DFT results

crystal & case & theory & remark & Fermi level, counted upwards from the conduction band minimum, at which the ion takes two electrons and parts into a neutral O vacancy and a distant ion (charge +1) [eV] \\
\hline
Cl_O defect in melt-quenched amorphous InGaZnO$_{4}$ (quench rate: 270 K/ps) & O site, original bond lengths 1.84 Å (Ga), 2.05 Å (Zn), 2.14 Å (In), 2.18 Å (Zn) & r2SCAN & a learned potential made the glass; not checked against measurements; one site in one model; includes a lasting rearrangement of the glass & 0.57 \\